Relaxed structures from a DFT study of these cases:
- S on N's site with added H near the interface of SiO2 on the polar faces of GaN
- S on N's site near the interface of SiO2 on the polar faces of GaN

They can include metastable forms and reference structures, such as a clean host or a free molecule. Learned potentials proposed many of the starting structures, and made any amorphous part.

A periodic cell (Ga79H6N74O73SSi33, charge +2, net moment 1 μB), relaxed in r2SCAN:
266
Lattice="11.4786 0 0 -0.4415 11.4701 0 0.483 -0.349 25.1699" pbc="T T T"
N 2.318 8.85 0.405
N 8.488 7.224 0.516
N 4.606 11.125 0.582
N 9.408 4.199 0.694
N 3.255 5.734 0.706
N 0.15 6.478 0.685
N 5.42 8.035 0.659
N 1.89 0.454 0.831
N 7.211 1.948 0.85
N 1.034 3.463 0.832
N 6.296 4.959 0.771
N 10.72 9.57 0.817
N 7.73 10.376 0.833
N 10.324 1.187 0.884
N 4.123 2.728 0.895
Ga 10.296 7.743 1.238
Ga 4.077 9.366 1.211
Ga 3.721 0.892 1.325
Ga 11.162 4.743 1.349
Ga 8.077 5.462 1.308
Ga 1.9 7.068 1.251
Ga 7.209 8.577 1.315
Ga 1.04 10.085 1.317
Ga 6.769 0.139 1.373
Ga 8.994 2.434 1.413
Ga 2.781 3.993 1.429
Ga 5.001 6.252 1.394
Ga 0.57 1.704 1.489
Ga 5.892 3.209 1.45
Ga 9.466 10.894 1.49
N 1.915 7.054 3.235
N 10.284 7.786 3.221
N 4.106 9.328 3.207
N 6.763 0.14 3.329
N 3.691 0.901 3.303
N 11.183 4.73 3.3
N 8.086 5.508 3.277
N 4.989 6.282 3.311
N 7.195 8.558 3.261
N 1.041 10.075 3.273
N 0.596 1.682 3.407
N 8.966 2.434 3.362
N 5.878 3.197 3.372
N 2.79 3.983 3.355
N 9.432 10.849 3.411
Ga 9.424 4.221 3.918
Ga 6.301 4.995 3.925
Ga 3.221 5.777 3.949
Ga 0.139 6.529 3.899
Ga 8.535 7.309 3.891
Ga 5.428 8.07 3.93
Ga 2.365 8.822 3.928
Ga 10.763 9.551 3.942
Ga 4.556 11.093 3.948
Ga 1.928 0.384 3.955
Ga 10.305 1.171 4.02
Ga 7.201 1.92 3.991
Ga 4.105 2.683 3.985
Ga 1.025 3.473 3.991
Ga 7.646 10.337 3.967
N 1.912 0.385 5.908
N 7.189 1.934 5.936
N 4.097 2.694 5.936
N 1.019 3.461 5.922
N 9.418 4.223 5.867
N 6.287 4.998 5.871
N 3.238 5.766 5.894
N 0.136 6.523 5.877
N 8.53 7.323 5.851
N 5.445 8.053 5.903
N 2.368 8.829 5.889
N 10.767 9.564 5.895
N 7.648 10.338 5.923
N 4.562 11.094 5.913
N 10.304 1.166 5.966
Ga 8.077 5.516 6.279
Ga 3.666 0.893 6.55
Ga 8.958 2.446 6.537
Ga 11.178 4.73 6.531
Ga 1.915 7.044 6.508
Ga 10.294 7.804 6.536
Ga 9.432 10.822 6.546
Ga 6.766 0.144 6.567
Ga 0.614 1.672 6.569
Ga 5.866 3.22 6.557
Ga 2.771 3.992 6.555
Ga 4.991 6.275 6.572
Ga 7.202 8.567 6.573
Ga 4.127 9.318 6.576
Ga 1.036 10.087 6.572
N 1.913 7.054 8.435
N 6.767 0.166 8.526
N 3.651 0.882 8.502
N 0.628 1.662 8.53
N 8.95 2.403 8.472
N 5.823 3.204 8.511
N 2.75 4.003 8.499
N 11.207 4.696 8.482
N 4.951 6.283 8.545
N 10.304 7.833 8.495
N 7.196 8.612 8.547
N 4.145 9.313 8.548
N 9.451 10.793 8.5
S 8.028 5.509 8.557
N 1.046 10.098 8.551
Ga 10.304 1.129 9.036
Ga 0.16 6.521 9.033
Ga 4.038 2.683 9.081
Ga 4.557 11.127 9.139
Ga 1.927 0.39 9.243
Ga 7.172 1.959 9.163
Ga 1.037 3.44 9.211
Ga 9.586 4.027 9.243
Ga 3.172 5.786 9.188
Ga 5.468 8.031 9.231
Ga 2.354 8.797 9.151
Ga 10.798 9.568 9.228
Ga 7.673 10.397 9.187
Ga 8.594 7.558 9.324
Ga 5.987 4.905 9.389
N 10.246 1.182 10.914
N 0.229 6.518 10.895
N 4.003 2.75 10.964
N 7.135 1.962 11.109
N 9.397 4.183 11.137
N 3.236 5.765 11.11
N 2.388 8.797 11.097
N 7.751 10.371 11.134
N 4.547 11.151 11.119
N 0.922 3.425 11.235
N 8.535 7.303 11.239
N 5.496 8.047 11.248
N 1.939 0.404 11.297
N 6.191 4.94 11.33
N 10.805 9.487 11.261
Ga 4.139 9.344 11.507
Ga 6.808 0.159 11.73
Ga 0.446 1.566 11.738
Ga 8.929 2.391 11.727
Ga 11.146 4.847 11.677
Ga 9.55 10.904 11.715
Ga 3.754 1.038 11.77
Ga 5.719 3.089 11.807
Ga 2.741 3.996 11.817
Ga 8.026 5.451 11.776
Ga 1.91 7.004 11.805
Ga 10.386 7.598 11.751
Ga 7.264 8.634 11.941
Ga 1.109 10.033 11.927
Ga 4.899 6.283 12.019
O 10.641 6.061 13.1
O 10.954 0.319 13.214
O 4.867 2.023 13.237
H 2.779 3.958 13.339
H 1.698 6.927 13.312
O 6.644 -0.174 13.464
O 8.913 1.956 13.475
O 8.178 5.328 13.56
O 7.402 8.931 13.723
O 1.45 9.743 13.664
O 4.8 6.406 13.827
Si 9.819 0.908 14.299
Si 9.592 5.583 14.274
Si 7.064 10.351 14.441
Si 4.938 2.418 14.847
O 8.493 11.102 14.789
O 6.038 3.63 14.885
O 3.14 8.082 14.949
O 3.526 10.648 14.945
O 10.115 4.229 14.953
Si 2.363 9.499 14.956
Si 3.92 6.683 15.159
O 2.814 5.486 15.328
O 9.612 6.821 15.311
O 3.486 2.907 15.353
O 10.582 1.672 15.496
O 0.962 3.517 15.677
O 6.074 10.228 15.729
O 5.415 1.19 15.768
Si 10.879 3.207 15.947
Si 2.473 4.029 15.941
O 7.358 5.823 16.045
Si 4.71 11.069 15.98
Si 6.757 4.301 16.185
O 1.49 9.602 16.295
Si 8.494 6.935 16.465
O 4.775 6.79 16.568
O 7.881 3.277 16.717
O 8.133 8.507 16.666
O 10.438 9.86 16.84
O 5.598 4.436 17.316
O 10.333 3.365 17.479
O 2.591 4.126 17.527
Si 0.432 9.579 17.486
Si 8.964 9.644 17.488
O 4.185 10.78 17.483
O 8.045 10.963 17.681
Si 5.255 5.928 17.88
O 9.095 6.473 17.895
Si 8.806 3.195 18.058
O 0.482 8.143 18.255
O 0.833 10.754 18.541
O 6.585 6.416 18.717
O 8.572 1.807 18.832
Si 2.715 4.89 18.925
O 4.044 5.821 18.941
Si 4.823 -0.141 18.989
Si 7.954 0.325 18.983
O 9.327 9.191 19.011
O 6.357 0.342 19.118
O 8.336 4.348 19.106
Si 8.118 5.955 19.084
O 3.9 1.183 19.206
O 1.438 5.831 19.223
Si 0.958 7.332 19.573
Si 1.1 -0.137 20.042
O 2.848 3.676 19.969
O 3.991 10.123 20.032
O 1.496 1.429 20.154
Si 2.979 2.094 20.185
O 2.212 8.12 20.229
O 8.061 11.066 20.333
Si 9.349 10.098 20.36
O 8.582 6.586 20.496
O 10.62 11.083 20.512
O 11.206 7.189 20.637
Si 2.818 9.44 20.93
O 1.648 10.555 21.068
Si 9.749 7.379 21.288
O 9.385 8.947 21.485
O 3.717 2.061 21.628
O 5.496 0.086 22.279
O 3.223 9.007 22.467
Si 4.668 1.387 22.68
O 9.715 6.789 22.837
O 5.878 2.286 23.358
O 5.699 8.946 23.357
O 11.141 4.531 23.518
O 1.181 7.574 23.452
O 9.758 2.216 23.637
O 4.996 4.339 23.567
O 8.478 4.479 23.581
O 2.388 4.946 23.551
O 1.116 1.182 23.714
O 7.003 6.516 23.667
O 4.364 6.801 23.721
O 7.781 -0.249 23.793
O 8.248 8.621 23.844
Si 2.264 8.697 23.756
O 9.906 10.628 23.801
Ga 5.6 10.683 23.781
O 3.695 0.847 23.888
Ga 0.826 5.845 23.897
O 1.512 10.143 23.886
Si 9.855 3.757 24.043
Ga 6.742 4.481 24.001
Si 8.592 7.06 23.953
Ga 10.849 0.873 24.077
Si 3.818 5.313 24.096
Si 5.746 7.566 24.07
Si 2.255 0.215 24.246
Si 8.441 10.166 24.232
H 7.716 1.555 24.995
H 4.662 2.413 25.049
H 1.525 3.059 24.979
H 11.154 9.354 24.972

A periodic cell (Ga79H6N74O73SSi33, charge +1), relaxed in HSE06:
266
Lattice="11.4786 0 0 -0.4415 11.4701 0 0.483 -0.349 25.1699" pbc="T T T"
N 2.309 8.858 0.44
N 8.463 7.214 0.507
N 4.599 11.122 0.607
N 9.388 4.191 0.702
N 6.25 4.89 0.745
N 3.225 5.742 0.708
N 0.128 6.49 0.707
N 5.413 8.024 0.68
N 1.896 0.468 0.849
N 1.019 3.474 0.842
N 10.716 9.576 0.82
N 7.726 10.366 0.849
N 10.322 1.194 0.901
N 7.201 1.929 0.887
N 4.109 2.728 0.96
Ga 8.017 5.441 1.245
Ga 10.266 7.747 1.228
Ga 4.077 9.358 1.211
Ga 3.724 0.889 1.345
Ga 11.136 4.748 1.337
Ga 4.996 6.217 1.349
Ga 1.886 7.073 1.254
Ga 7.197 8.562 1.303
Ga 1.035 10.098 1.308
Ga 6.761 0.121 1.381
Ga 8.981 2.431 1.412
Ga 2.769 4.005 1.427
Ga 0.57 1.711 1.489
Ga 5.88 3.185 1.498
Ga 9.461 10.897 1.485
N 1.9 7.055 3.246
N 10.267 7.788 3.222
N 4.096 9.324 3.22
N 6.754 0.13 3.346
N 3.682 0.894 3.33
N 11.166 4.731 3.3
N 8.063 5.503 3.257
N 4.977 6.272 3.293
N 7.184 8.554 3.261
N 1.028 10.077 3.276
N 0.588 1.684 3.414
N 8.955 2.43 3.37
N 5.867 3.185 3.415
N 2.774 3.985 3.365
N 9.423 10.849 3.413
Ga 9.403 4.224 3.896
Ga 6.287 4.995 3.911
Ga 3.213 5.779 3.936
Ga 0.124 6.53 3.885
Ga 8.518 7.298 3.87
Ga 5.416 8.057 3.91
Ga 2.353 8.822 3.92
Ga 10.752 9.549 3.931
Ga 1.916 0.382 3.952
Ga 10.296 1.171 4.01
Ga 7.194 1.909 3.996
Ga 4.086 2.681 3.988
Ga 1.01 3.477 3.983
Ga 7.639 10.327 3.958
Ga 4.547 11.085 3.951
N 8.519 7.319 5.843
N 1.901 0.383 5.911
N 7.18 1.929 5.944
N 4.083 2.693 5.946
N 1.007 3.462 5.921
N 9.404 4.223 5.858
N 6.276 4.998 5.868
N 3.227 5.767 5.892
N 0.123 6.523 5.873
N 5.435 8.048 5.898
N 2.357 8.829 5.89
N 10.756 9.561 5.892
N 7.64 10.333 5.923
N 4.553 11.09 5.923
N 10.295 1.163 5.965
Ga 8.065 5.514 6.255
Ga 3.656 0.89 6.541
Ga 8.95 2.446 6.523
Ga 5.856 3.22 6.543
Ga 2.759 3.994 6.544
Ga 11.164 4.731 6.513
Ga 1.903 7.042 6.494
Ga 10.28 7.801 6.521
Ga 9.423 10.819 6.533
Ga 6.759 0.139 6.558
Ga 0.604 1.672 6.555
Ga 4.98 6.273 6.559
Ga 7.192 8.561 6.557
Ga 4.118 9.312 6.566
Ga 1.025 10.085 6.56
N 1.903 7.053 8.427
N 6.761 0.164 8.521
N 3.642 0.88 8.498
N 0.62 1.661 8.522
N 8.943 2.404 8.462
N 5.815 3.206 8.504
N 2.741 4.004 8.493
N 11.197 4.697 8.47
S 8.016 5.51 8.545
N 4.942 6.281 8.539
N 10.293 7.833 8.489
N 7.188 8.608 8.538
N 4.136 9.309 8.548
N 1.036 10.097 8.543
N 9.444 10.791 8.493
Ga 10.295 1.128 9.015
Ga 0.149 6.52 9.015
Ga 7.164 1.959 9.144
Ga 4.03 2.684 9.062
Ga 2.342 8.797 9.136
Ga 4.551 11.127 9.122
Ga 1.917 0.388 9.227
Ga 1.027 3.44 9.191
Ga 9.576 4.029 9.223
Ga 3.163 5.786 9.173
Ga 5.462 8.026 9.216
Ga 10.79 9.568 9.214
Ga 7.665 10.394 9.17
Ga 8.584 7.556 9.31
Ga 5.978 4.905 9.379
N 10.241 1.182 10.894
N 3.997 2.75 10.949
N 0.218 6.517 10.879
N 7.129 1.963 11.092
N 9.389 4.184 11.117
N 3.228 5.767 11.098
N 2.378 8.801 11.084
N 7.747 10.373 11.12
N 4.54 11.15 11.107
N 0.91 3.425 11.217
N 8.526 7.305 11.229
N 5.488 8.048 11.236
N 1.934 0.404 11.283
N 6.185 4.942 11.321
N 10.802 9.487 11.255
Ga 4.13 9.342 11.473
Ga 6.802 0.16 11.709
Ga 3.746 1.039 11.742
Ga 0.441 1.567 11.712
Ga 8.924 2.391 11.701
Ga 11.135 4.846 11.655
Ga 10.377 7.599 11.731
Ga 9.547 10.907 11.692
Ga 5.713 3.089 11.788
Ga 2.73 3.996 11.794
Ga 8.023 5.451 11.762
Ga 1.899 7.006 11.782
Ga 7.257 8.641 11.926
Ga 1.106 10.035 11.927
Ga 4.89 6.284 12.009
O 10.636 6.058 13.082
O 10.96 0.335 13.185
O 4.864 2.044 13.223
H 2.758 3.951 13.322
H 1.677 6.942 13.295
O 6.655 -0.146 13.448
O 8.937 1.977 13.451
O 8.191 5.316 13.545
O 7.386 8.958 13.705
O 1.481 9.766 13.665
O 4.773 6.409 13.817
Si 9.832 0.923 14.272
Si 9.596 5.582 14.262
Si 7.069 10.379 14.423
Si 4.936 2.427 14.834
O 8.506 11.118 14.753
O 6.04 3.632 14.89
O 10.131 4.244 14.96
O 3.119 8.07 14.955
Si 2.37 9.499 14.969
O 3.547 10.627 14.973
Si 3.905 6.676 15.157
O 3.482 2.914 15.332
O 2.803 5.479 15.327
O 9.603 6.825 15.291
O 10.592 1.682 15.471
O 0.964 3.515 15.697
O 6.099 10.264 15.723
O 5.402 1.199 15.753
Si 10.88 3.208 15.948
Si 2.475 4.024 15.948
O 7.358 5.829 16.031
Si 4.724 11.081 15.997
Si 6.76 4.308 16.183
O 1.502 9.604 16.308
Si 8.499 6.933 16.457
O 4.765 6.776 16.562
O 7.886 3.29 16.718
O 8.169 8.507 16.681
O 10.475 9.858 16.861
O 5.607 4.438 17.313
O 10.329 3.348 17.476
O 2.62 4.11 17.527
Si 0.467 9.595 17.519
Si 9.004 9.639 17.507
O 4.225 10.804 17.503
O 8.091 10.959 17.696
Si 5.254 5.924 17.877
O 9.098 6.447 17.875
Si 8.803 3.193 18.061
O 0.523 8.165 18.297
O 0.868 10.796 18.544
O 6.59 6.415 18.697
O 8.563 1.807 18.829
Si 2.732 4.857 18.936
O 4.051 5.804 18.939
Si 4.867 -0.181 19.035
Si 7.996 0.308 19.003
O 9.373 9.197 19.025
O 8.341 4.348 19.107
Si 8.121 5.955 19.074
O 6.408 0.27 19.158
O 1.444 5.796 19.204
O 3.978 1.151 19.29
Si 0.982 7.297 19.59
O 2.878 3.644 19.969
O 4.017 10.042 20.009
Si 1.176 -0.147 20.076
O 2.262 8.034 20.239
O 1.636 1.387 20.302
Si 3.112 2.089 20.297
O 8.138 11.076 20.348
Si 9.42 10.103 20.373
O 8.592 6.613 20.461
O 10.681 11.097 20.515
O 11.221 7.142 20.643
Si 2.861 9.364 20.934
O 1.668 10.445 21.051
Si 9.761 7.364 21.291
O 9.459 8.944 21.483
O 3.953 2.19 21.671
O 5.368 0.053 22.332
O 3.246 8.927 22.459
Si 4.836 1.482 22.8
O 9.658 6.758 22.818
O 5.732 8.964 23.404
O 4.94 4.502 23.491
O 11.069 4.596 23.545
O 1.137 7.647 23.517
O 9.791 2.233 23.625
O 6.038 2.255 23.572
O 8.374 4.423 23.646
O 2.342 5.041 23.552
O 1.133 1.183 23.741
O 6.976 6.566 23.653
O 7.795 -0.244 23.819
O 4.274 6.925 23.806
O 8.314 8.636 23.846
Si 2.305 8.698 23.775
O 9.915 10.65 23.835
Ga 5.611 10.703 23.769
O 3.712 1.025 23.949
Ga 6.612 4.013 23.95
Ga 0.78 5.897 23.91
Si 8.53 7.051 23.934
O 1.661 10.196 23.882
Si 9.802 3.772 24.043
Ga 10.866 0.89 24.089
Si 3.786 5.392 24.078
Si 5.74 7.564 24.078
Si 8.45 10.17 24.248
Si 2.326 0.275 24.258
H 7.658 1.534 25.033
H 1.518 3.063 24.991
H 11.145 9.357 24.976
H 4.661 2.394 25.115

A periodic cell (Ga79H6N74O73SSi33, charge -1), relaxed in HSE06:
266
Lattice="11.4786 0 0 -0.4415 11.4701 0 0.483 -0.349 25.1699" pbc="T T T"
N 2.325 8.882 0.418
N 8.479 7.24 0.496
N 4.622 11.15 0.587
N 9.409 4.215 0.677
N 6.272 4.914 0.719
N 3.247 5.766 0.689
N 0.145 6.51 0.693
N 5.433 8.054 0.663
N 1.918 0.493 0.831
N 1.043 3.499 0.821
N 10.737 9.602 0.8
N 7.747 10.397 0.829
N 10.345 1.217 0.876
N 7.225 1.955 0.863
N 4.138 2.752 0.937
Ga 8.04 5.464 1.24
Ga 1.906 7.096 1.245
Ga 10.288 7.774 1.226
Ga 4.097 9.386 1.203
Ga 3.747 0.916 1.339
Ga 11.157 4.769 1.333
Ga 5.021 6.242 1.337
Ga 7.219 8.593 1.302
Ga 1.055 10.122 1.304
Ga 6.784 0.15 1.377
Ga 9.005 2.456 1.404
Ga 2.795 4.028 1.415
Ga 0.591 1.737 1.478
Ga 5.909 3.212 1.488
Ga 9.484 10.923 1.478
N 8.097 5.529 3.235
N 1.931 7.084 3.22
N 10.296 7.817 3.206
N 7.218 8.583 3.247
N 4.127 9.353 3.198
N 6.79 0.16 3.33
N 3.715 0.921 3.307
N 8.99 2.457 3.347
N 2.808 4.013 3.342
N 11.195 4.757 3.282
N 5.014 6.3 3.272
N 1.058 10.104 3.257
N 0.618 1.712 3.39
N 5.908 3.213 3.394
N 9.455 10.879 3.393
Ga 1.947 0.412 3.949
Ga 9.433 4.248 3.901
Ga 6.325 5.022 3.912
Ga 3.248 5.81 3.924
Ga 0.155 6.558 3.88
Ga 8.549 7.322 3.872
Ga 5.45 8.086 3.906
Ga 2.385 8.852 3.915
Ga 10.781 9.58 3.936
Ga 4.582 11.113 3.948
Ga 10.33 1.2 4.013
Ga 7.235 1.938 4
Ga 4.126 2.708 3.977
Ga 1.043 3.503 3.978
Ga 7.676 10.357 3.964
N 9.441 4.245 5.846
N 0.163 6.557 5.846
N 8.558 7.341 5.829
N 1.938 0.416 5.886
N 10.339 1.194 5.945
N 7.237 1.96 5.934
N 4.137 2.72 5.913
N 1.049 3.492 5.899
N 6.323 5.027 5.854
N 3.272 5.807 5.861
N 5.48 8.08 5.875
N 2.399 8.861 5.866
N 10.793 9.596 5.879
N 7.688 10.363 5.912
N 4.598 11.12 5.9
Ga 8.109 5.538 6.284
Ga 3.693 0.921 6.535
Ga 5.908 3.245 6.549
Ga 2.811 4.025 6.518
Ga 11.203 4.763 6.51
Ga 1.943 7.076 6.488
Ga 10.321 7.834 6.523
Ga 6.805 0.17 6.562
Ga 0.643 1.701 6.577
Ga 9.008 2.466 6.561
Ga 5.027 6.305 6.554
Ga 7.237 8.592 6.563
Ga 4.16 9.342 6.562
Ga 1.066 10.12 6.565
Ga 9.469 10.863 6.563
N 2.826 4.045 8.431
N 11.234 4.743 8.436
N 1.946 7.089 8.408
N 6.816 0.196 8.501
N 3.687 0.915 8.462
N 0.676 1.703 8.508
N 9.022 2.415 8.489
N 5.888 3.232 8.494
N 5.008 6.316 8.513
N 10.334 7.863 8.469
N 7.239 8.637 8.527
N 4.188 9.338 8.522
N 1.085 10.13 8.514
N 9.497 10.839 8.5
S 8.08 5.527 8.559
Ga 4.087 2.711 9.04
Ga 0.192 6.552 9.023
Ga 3.219 5.821 9.143
Ga 2.388 8.838 9.136
Ga 4.597 11.169 9.105
Ga 10.396 1.156 9.158
Ga 7.237 1.98 9.173
Ga 1.103 3.498 9.171
Ga 5.512 8.06 9.222
Ga 10.84 9.603 9.214
Ga 7.718 10.43 9.186
Ga 1.957 0.43 9.276
Ga 9.655 4.036 9.26
Ga 8.634 7.589 9.319
Ga 6.024 4.933 9.382
N 4.07 2.779 10.915
N 0.254 6.584 10.883
N 10.371 1.192 11.023
N 3.318 5.836 11.044
N 4.609 11.193 11.05
N 7.202 1.98 11.11
N 1.052 3.616 11.068
N 9.46 4.188 11.147
N 2.446 8.825 11.075
N 7.774 10.381 11.112
N 2.022 0.393 11.239
N 8.574 7.326 11.236
N 5.54 8.079 11.235
N 10.848 9.51 11.196
N 6.237 4.969 11.321
Ga 4.193 9.402 11.458
Ga 6.851 0.175 11.727
Ga 3.764 1.057 11.7
Ga 2.799 4.058 11.731
Ga 11.232 4.874 11.653
Ga 10.427 7.659 11.723
Ga 9.587 10.916 11.735
Ga 9.045 2.357 11.769
Ga 5.768 3.095 11.766
Ga 8.088 5.456 11.754
Ga 1.963 7.036 11.751
Ga 7.301 8.673 11.94
Ga 1.14 10.088 11.877
Ga 4.934 6.32 12.003
Ga 0.625 1.821 12.252
O 10.688 6.043 13.108
O 4.89 2.014 13.189
H 2.979 4.081 13.251
H 1.78 6.862 13.26
O 6.026 11.1 13.389
O 8.775 1.792 13.469
O 8.214 5.315 13.543
O 10.031 11.183 13.476
O 1.372 9.592 13.61
O 7.4 8.912 13.745
O 4.723 6.432 13.822
Si 9.632 5.536 14.252
Si 9.585 0.72 14.372
Si 6.881 10.27 14.473
Si 4.897 2.363 14.794
O 5.998 3.572 14.9
Si 2.225 9.426 14.941
O 10.099 4.171 14.955
O 3.322 10.63 14.977
O 3.04 8.031 15.051
O 8.07 11.191 15.096
Si 3.837 6.632 15.158
O 3.447 2.852 15.304
O 2.747 5.415 15.323
O 9.6 6.747 15.33
O 10.454 1.56 15.474
O 5.337 1.108 15.701
O 0.912 3.399 15.729
O 5.809 10.042 15.684
Si 10.818 3.075 15.902
Si 2.419 3.942 15.916
O 7.315 5.753 16.046
Si 4.548 11.011 15.963
Si 6.717 4.233 16.19
O 1.327 9.543 16.267
Si 8.459 6.856 16.45
O 4.706 6.688 16.575
O 7.83 3.207 16.728
O 8.078 8.421 16.674
O 10.33 9.864 16.893
O 5.572 4.357 17.334
O 10.281 3.243 17.456
O 2.6 4.036 17.503
Si 0.337 9.586 17.5
Si 8.856 9.584 17.503
O 4.089 10.802 17.498
O 7.89 10.852 17.745
Si 5.204 5.842 17.882
O 9.045 6.395 17.886
Si 8.766 3.108 18.05
O 0.413 8.17 18.311
O 0.781 10.79 18.515
O 6.537 6.329 18.723
O 8.501 1.73 18.841
Si 2.659 4.805 18.898
Si 4.75 -0.178 19.015
Si 7.873 0.257 19.031
O 4.002 5.717 18.953
O 9.237 9.131 19.022
O 8.319 4.274 19.103
O 1.38 5.776 19.114
Si 8.078 5.879 19.075
O 6.284 0.279 19.192
O 3.86 1.155 19.264
Si 0.92 7.262 19.55
O 2.719 3.613 19.972
O 3.902 10.051 19.999
Si 1.073 -0.196 20.058
O 2.22 7.971 20.202
Si 3.012 2.068 20.3
O 1.559 1.32 20.356
Si 9.313 10.054 20.353
O 8.019 11.013 20.374
O 8.556 6.536 20.468
O 10.565 11.069 20.459
O 11.185 7.084 20.632
Si 2.77 9.319 20.903
O 1.522 10.338 21.022
Si 9.724 7.317 21.272
O 9.417 8.897 21.462
O 3.914 2.186 21.639
O 5.356 0.066 22.319
O 3.21 8.904 22.417
Si 4.827 1.503 22.766
O 9.65 6.752 22.815
O 5.728 8.991 23.383
O 6.041 2.281 23.513
O 4.949 4.525 23.47
O 11.083 4.616 23.518
O 2.355 5.081 23.532
O 1.118 7.679 23.522
O 9.818 2.253 23.596
O 8.384 4.421 23.617
O 6.987 6.592 23.642
O 1.149 1.201 23.717
O 7.808 -0.225 23.788
O 4.292 6.949 23.79
Si 2.303 8.716 23.765
O 8.32 8.662 23.832
Ga 5.621 10.732 23.758
O 9.927 10.671 23.803
O 3.72 1.067 23.936
Ga 6.621 4.03 23.932
Ga 0.786 5.92 23.905
Si 8.537 7.079 23.934
O 1.693 10.228 23.854
Si 9.817 3.79 24.023
Ga 10.884 0.909 24.076
Si 3.801 5.419 24.066
Si 5.753 7.595 24.067
Si 2.343 0.302 24.248
Si 8.465 10.197 24.233
H 7.684 1.559 25.009
H 1.538 3.09 24.971
H 11.166 9.377 24.956
H 4.69 2.413 25.092
